First-principles data

Ce2 H4 Se1 (No. 166) was studied in r2SCAN (remark: the magnetic order is undecided), where its maximum local moment m_max equals 0.92 μB.
When Ni2ZrSn (Fm-3m) is measured, the density is 8.82 g/cm³ (MnCu2Al type (Heusler), X-ray density, X-ray powder diffraction). Heusler Ni2ZrSn was studied in r2SCAN, where its ρ equals 8.82 g/cm³, its decomposition energy (negative if stable) equals 73 meV per atom and its total density of states (TDOS) at E_F equals 0.51 per eV per atom.
The (102) surface plane of I1 Mg2 Sb1 (No. 122) was studied in r2SCAN+rVV10, where its surface formation energy equals 0.47 J m-2.
I1 O2 Pb2 Tl1 (No. 11) was studied in r2SCAN+rVV10, where its magnetic moment per atom equals 0.00 Bohr magnetons per atom.